{"compound": "AsIPb2", "space_group": "R3m", "method": "PBEsol", "DOS within ~0.4 eV of E_F [states/eV per atom]": 0.114}
{"compound": "Pd6SnTe2", "space_group": "P31m", "method": "r²SCAN", "DOS within ~0.4 eV of E_F [states/eV per atom]": 0.416}